Calculated properties

orthorhombic-phase (100) Hf0.5Zr0.5O2 on top of a-SiO2, O atom (bonded to 2 Zr at 2.01 to 2.25 Å and 1 Hf at 2.08 Å; 2.4 Å from the defect's centre; 3.1 Å into the orthorhombic Hf0.5Zr0.5O2 from the interface) at an O vacancy (charge +2; 4.5 Å into the orthorhombic Hf0.5Zr0.5O2 from the interface) in a stack by HSE06 ΔSCF (remark: atoms' shifts narrowly missed their lab check; one small model of the interface; the alloy is an ordered stand-in; includes a wider rearrangement of the stack) => core-level O 1s binding-energy shift (relative to the mean line inside the orthorhombic Hf0.5Zr0.5O2 without the defect) 0.14 eV
Cu (space group Fm-3m), Co-Mn pair (Co on Cu's site and Mn on Cu's site), 108-site supercell, 3.57 Å apart, on lattice sites 3.57 Å apart, sharing 4 host neighbours, parallel moments by r²SCAN => shortest Mn-Cu distance 2.56 Å, displacement of Mn off the lattice site 0.00 Å
bare (111)-oriented iridium surface, O atom (bonded to 3 Ir of the surface) of the adsorbed product of the step MoO2Cl2 → MoOCl2* + O*, at a coverage of 0.98/nm² by r2SCAN ΔSCF on r2SCAN+rVV10 geometries (remark: its lab check passed, but had no case like this; the product may have lower forms) => core-level O 1s binding energy (from the Fermi level, calibrated to one measured line) 530.10 eV
a-Ga-Zn-O (cation ratio Ga:Zn = 1:5), Ga atom (bonded to 4 O; 3.29 Å from the defect) at an O vacancy holding two H (charge 0; as two H on metals; the missing O was bonded to 4 Zn; nearest metals Zn at 2.0 Å, Zn at 2.1 Å, Zn at 2.4 Å, Zn at 2.8 Å and Zn at 2.9 Å) by r²SCAN (remark: such values missed their lab check; a learned potential made the glass; includes a lasting rearrangement of the glass) => quadrupole coupling C_Q of ⁷¹Ga -17.6 MHz, field-gradient asymmetry η 0.88
the reaction CH3CHCH* → CH3CCH* + H* on Al-terminated D023-ZrAl3(110) by harmonic transition-state theory on rev-vdW-DF2 (remark: this method missed its lab check on barriers) => log10 of the forward rate constant in s⁻¹ (200 °C) 4.2, log10 of the forward rate constant in s⁻¹ (300 °C) 5.7, log10 of the forward rate constant in s⁻¹ (400 °C) 6.8, log10 of the backward rate constant in s⁻¹ (300 °C, per site at unit coverages) 4.2
slab of N-terminated rocksalt TaN(111) (7 atomic layers) sandwiched between two C11b WSi2(110) electrodes, layers named in order from the bottom, domain matching 3:7:3 in surface cells, strain within 3.4%, close-packed rows offset in azimuth by 19° then 19° relative to the preceding layer by PBEsol + SOC + Landauer transport (remark: the same calculation in r2SCAN missed its lab check on sharp joins of pure metals; an idealized interface; a layer is distorted or partly rebuilt; sensitive to the cell, as the crystal has few channels) => specific resistance 34.9 fΩ m², Landauer conductance per area 0.02366 ×10¹⁵ S/m²
triclinic Ge4Se3S (space group #2), K incorporated on the Ge sublattice, ordered alloy, Wyckoff position 2i, coordination 1 S + 2 Se, d_avg = 2.53 Å, Δμ = 0 relative to the pure elements by rev-vdW-DF2 with HSE06 band edges (remark: not checked against measurements) => formation energy with Fermi level in mid gap -1.50 eV, most stable charge with Fermi level in mid gap -1 e
single gold adatom on a bare TaC(100) surface by r2SCAN+rVV10 (remark: this method missed its lab check on metal adatoms) => adsorption energy from the free atom (negative if bound) -2.892 eV
HfZrO4 (space group #7), Ta incorporated on the Hf sublattice adjacent to an interstitial H atom, polar orthorhombic phase, Hf and Zr in alternate (001) planes, charge -1, spin 1/2, about C1 symmetry, nucleus: Hf with 7 O at 2.09 to 2.33 Å and 1 H at 2.44 Å, 3.43 Å from the atom with the most spin by PBEsol on HSE06 geometries (remark: hardly checked against measurements for such a metal; the isotropic part lacks core polarization) => isotropic ¹⁷⁷Hf hyperfine coupling a 5.28 MHz, axial ¹⁷⁷Hf hyperfine coupling b (A∥ = a + 2b) 2.50 MHz
an N vacancy with added H near the interface of Si3N4 on the polar faces of GaN, 1.4 Å into the amorphous Si3N4 from interface 2, the N face, (000-1), of GaN against Si3N4 by HSE (remark: one site in one model; the passivant doesn't stay bonded at the defect; its depth differs with its charge; not checked against measurements) => binding energy (positive if bound) relative to a free H atom (Fermi level at the VBM of GaN) 5.75 eV, binding energy (positive if bound) relative to a free H atom (Fermi level at mid-gap of GaN) 4.14 eV
RuCl2(CO)3(ads) → RuCl2(CO)2(ads) + CO(ads) on Cl-covered Ru(0001), initial Cl coverage 3.9 atoms nm⁻², surface cell area 1.02 nm² by RPBE//rev-vdW-DF2 (remark: the saddle has no imaginary mode on a rigid slab; the layer rearranges into a higher form than its reference, and a lower one may exist; any barrier to entering the layer is left out) => energy of the transition state relative to the gas-phase reactant -1.30 eV
AlN, B incorporated on the Al sublattice adjacent to Zr incorporated on the Al sublattice, charge -1, spin 1, about Cs symmetry, nucleus: Zr with 5 N at 2.13 to 2.60 Å, part of the defect and with the most spin by r2SCAN on HSE06 geometries (remark: not checked against measurements; sensitive to the k-mesh) => quadrupole coupling eQVzz/h of ⁹¹Zr 23.8 MHz
oxygen interstitial (O_i) in amorphous In2O3, charge -2, as an oxide ion, with O bonded to In at 2.06 Å, In at 2.14 Å, In at 2.37 Å by r²SCAN (remark: a learned potential made the glass) => highest harmonic wavenumber of the defect's atoms, with the host held 540 cm-1, Bader charge of that O -1.28 e
amorphous SnO2, reaction Sn-O + H2O → Sn-OH + H-O of one molecule with one Sn-O bond, at one 2.05 Å bond picked as typical, with the attacked Sn bonded to 6 O, and the leaving O to 3 Sn at angles of 102° and 130° to the bond by PBE0-D3(BJ) on r2SCAN+rVV10 geometries (remark: the same calculation in r2SCAN+rVV10 missed its lab check on reaction energies; a learned potential made the glass; other bonds change too; the search is unsure in glasses with a metal; the attacked bond doesn't fully break; includes a lasting rearrangement of the glass) => reaction energy (from the free gas and the empty glass, negative if favourable) 0.21 eV
a-In-Ga-O (cation ratio In:Ga = 3:1), In atom (bonded to 6 O; 3.76 Å from the defect) at an O vacancy holding two H (charge +2; as one H on metal and a hydroxyl; the missing O was bonded to 4 In; nearest metals In at 2.2 Å, In at 2.2 Å, In at 2.2 Å, In at 2.7 Å and In at 3.8 Å) by HSE06 on r2SCAN geometries (remark: such values missed their lab check, which had only other elements; a learned potential made the glass) => quadrupole coupling C_Q of ¹¹⁵In -383 MHz
non-crystalline In–Ga–Zn oxide with [In]:[Ga]:[Zn] = 3:1:1, In atom (bonded to 6 O; 2.65 Å from the defect) at interstitial H (charge +1; as a hydroxyl; nearest metals Zn at 2.3 Å, In at 2.6 Å, In at 2.6 Å, In at 2.6 Å and In at 3.0 Å) by r²SCAN (remark: not checked against measurements; a learned potential made the glass; the structure isn't a minimum in HSE06; includes a lasting rearrangement of the glass; without the cell's charged background, about 0.2 eV higher per unit of positive charge; with the core hole its sign may differ) => initial-state In 1s binding-energy shift (relative to its element's mean in the defect-free film) 0.20 eV, initial-state In 1s binding-energy shift (relative to the same atom without the defect) 0.29 eV
non-crystalline In–Ga–Zn oxide with [In]:[Ga]:[Zn] = 3:2:1, In atom (with a share of the trapped electrons; neighbours O at 2.21, 2.29, 2.35, 2.39 and 2.44 Å; nearest metal In at 3.02 Å; 3.25 Å from the defect) at an O vacancy holding one H (charge -1; as H on metal; the missing O was bonded to 2 In, 1 Ga and 1 Zn; nearest metals Zn at 1.8 Å, Ga at 2.0 Å, In at 2.2 Å, In at 2.6 Å and In at 3.3 Å) by LAK ΔSCF on r2SCAN geometries (remark: not checked against measurements; a learned potential made the glass; it may ionize in a larger cell; metals trap two of the electrons, and in HSE06 such forms are almost never as stable as charge +1; includes a lasting rearrangement of the glass; without the cell's charged background, about 0.2 eV higher per unit of positive charge) => core-level In 3d binding-energy shift (relative to its element's mean in the defect-free film) -0.23 eV
oxidation of the Si–H bond in the silicon cluster model Si(SiH3)F2–H by aqueous H2SO5, nonconcerted oxidation, 3 additional explicit H₂O, 1 M preformed etchant complex by LC-ωPBE-D3(BJ)/SMD//B3LYP-D4 (remark: this method missed its lab check) => Gibbs energy barrier at 25 °C (largest rise from the reactants or any minimum reached first) 110.7 kJ/mol, log10 of the Eyring rate per bond in s⁻¹ (25 °C, 1 mol/L of preassociated etchant) -6.6
CHCHCCHCHCHCCO adsorbed on Rh(100) by RPBE//rev-vdW-DF2 (remark: the same calculation in rev-vdW-DF2 missed its lab check) => formation energy (against CH4(g), H2O(g) and H2(g)) 10.17 eV
orthorhombic HfO2 (space group #29), Ti incorporated on the Hf sublattice, charge -2, spin 1, about C1 symmetry, nucleus: Ti with 7 O at 2.15 to 2.40 Å, part of the defect and with the most spin by HSE (remark: the electron may be partly the host's own) => net spin on the atom (in its Voronoi cell) 1.659 electrons, net s spin on the atom (in its PAW sphere) 0.008 electrons, net p spin on the atom (in its PAW sphere) 0.010 electrons, net d spin on the atom (in its PAW sphere) 1.559 electrons
amorphous In-Ga-Zn oxide (In:Ga:Zn = 1:4:1), O atom (bonded to 1 In and 2 Ga at 1.85 to 2.14 Å), defect-free, quenched sample 5 by HSE06 on r2SCAN geometries (remark: such values missed their lab check; a learned potential made the glass) => quadrupole coupling C_Q of ¹⁷O 5.94 MHz
a-Ga-Zn-O (cation ratio Ga:Zn = 2:1), O atom (neighbours Ga at 1.82 Å (which has 4 O), Ga at 1.94 Å (4 O), Ga at 1.95 Å (4 O); 1.69 Å from the defect) at an O vacancy (charge +2; the missing O was bonded to 2 Ga and 1 Zn; nearest metals Ga at 1.9 Å, Ga at 2.1 Å, Zn at 2.5 Å, Ga at 3.4 Å and Ga at 3.5 Å) by LAK ΔSCF on r2SCAN geometries (remark: not checked against measurements; a learned potential made the glass; without the cell's charged background, about 0.2 eV higher per unit of positive charge) => core-level O 1s binding-energy shift (relative to its element's mean in the defect-free film) 1.30 eV
NiSi (space group Pnma), F-O pair (F off-centre on a vacant Si site and O off-centre on a vacant Ni site), MnP type structure, 96-site supercell, 4.47 Å apart, on lattice sites 4.04 Å apart, sharing no host neighbours, F beside 3 Ni, O beside 3 Si by r²SCAN => shortest O-Si distance 1.74 Å, displacement of O off the lattice site 1.15 Å
the reactant complex of the gas-phase protolysis NbF4I + HI → NbF3I2 + HF, singlet by ωB97M-V//ωB97X-D3(BJ) (remark: not checked against measurements) => enthalpy at 298 K relative to the separated reactants -17.5 kJ/mol
the reaction Al(CH3)Cl2* → AlCl2* + CH3* on Al/Cu-terminated η2-CuAl(001) (axes b < c < a) by rev-vdW-DF2 (remark: this method missed its lab check) => activation barrier from the adsorbed reactant 0.66 eV, energy of the transition state relative to the gas-phase reactant -1.40 eV
cubic diamond (C), Sn on a lattice site adjacent to a lattice vacancy, charge +1, spin 1/2, about C2h symmetry, nucleus: C with 4 C at 1.54 to 1.56 Å, 4.49 Å from the atom with the most spin, mean of 4 alike by PBEsol on HSE06 geometries (remark: not a gapped ground state in this method) => isotropic ¹³C hyperfine coupling a 3.84 MHz, axial ¹³C hyperfine coupling b (A∥ = a + 2b) 0.88 MHz, net spin on the atom (in its Voronoi cell) 0.006 electrons
cubic Y2O3 (space group Ia-3), N on O's site, net spin 0 μB at charge +1 and 1 μB at charge 0 by DD-r2SCAN (remark: one charge is never the lowest (negative U); the spin is unsure; a lower electronic state was found; one vibration describes it poorly; such values missed their lab check) => Huang Rhys factor (charge +1, from the geometry of charge 0) 29, effective phonon energy (charge +1, along the +1/0 configuration coordinate) 73 meV, Huang Rhys factor (charge 0, from the geometry of charge +1) 110, effective phonon energy (charge 0, along the +1/0 configuration coordinate) 40 meV
a-Ga-Zn-O (cation ratio Ga:Zn = 1:1), Ga atom (bonded to 5 O at 1.81 to 2.15 Å), defect-free quenched configuration #8 by r²SCAN (remark: such values missed their lab check; a learned potential made the glass) => quadrupole coupling C_Q of ⁷¹Ga 16.7 MHz, field-gradient asymmetry η 0.28
bare InN(10-10), reaction AlCH3(g) → AlCH3* (adsorption of a growth species), 1.61 nm² surface cell by rev-vdW-DF2//r2SCAN+rVV10 (remark: not checked against measurements) => adsorption energy (negative if bound) -3.99 eV
cubic NiAl (space group #221), uniaxial tension along [100] superimposed on a constant hydrostatic tensile stress of 2 GPa, other stress components relaxed, stress and strain relative to the hydrostatic state by r²SCAN => true tensile stress (at 1% tensile strain) 1.02 GPa, true tensile stress (at 2.5% tensile strain) 2.28 GPa, true tensile stress (at 5% tensile strain) 4.20 GPa, true tensile stress (at 7.5% tensile strain) 5.75 GPa, true tensile stress (at 10% tensile strain) 6.89 GPa, true tensile stress (at 12.5% tensile strain) 8.01 GPa
the gas-phase dissociation AsH2(NiPr2)⁻ → AsH(NiPr2)⁻ + H by ωB97M-V//ωB97X-D3(BJ) (remark: not checked against measurements; the ion is at best metastable) => dissociation energy at 0 K 1.24 eV
beta-Si3N4, Ge incorporated on the Si sublattice adjacent to a Si-on-N antisite defect, charge +2, Cs symmetry, local vibrational mode: the highest of 3, mainly a stretch of N-Si by RPBE at r2SCAN's lattice (remark: may lie within the host's longitudinal optical band) => harmonic wavenumber 1133 cm-1